Computed values

Calculations on Cu2SiTe3 (space group Cc) with r2SCAN+rVV10 yield a static relative permittivity of 16.